Calculated properties

Compound, Space group, System, Method, Remark, Surface formation energy [J/m^2]
vanadium dioxide(B), "C2/m, monoclinic", (010) surface, r²SCAN, -, 0.83
ScMgCF, P63mc, (20-21) surface, r²SCAN, may be polar, 1.38
Ga3VO7 (010), "C2, monoclinic", -, r²SCAN, -, 0.97
Al11As7Te6 (111), "F-43m, cubic", -, r²SCAN, may be polar, 0.84
Sr3Sc2O6 (010), "Cmce, orthorhombic", -, r²SCAN, -, 0.87
Tl2In2Se3, P21/c, (101) surface, r2SCAN+rVV10, perhaps lowered by a distortion, 0.50
chalcopyrite-type zinc tin antimonide (110), -, -, r2SCAN+rVV10, -, 0.66
VPdAu (001), "Imm2, orthorhombic", -, LDA, -, 2.39
MoRu3 (0001), "P-6m2, hexagonal", -, r²SCAN, -, 2.44
ScHg2Sn, I4/mmm, (111) surface, r2SCAN+rVV10, perhaps lowered by a distortion, 0.82
ScFe4Ga8 (111), "I4/mmm, tetragonal", -, r²SCAN, -, 1.28
Cu3GaSe3 (20-1), "Cm, monoclinic", -, r²SCAN, -, 0.30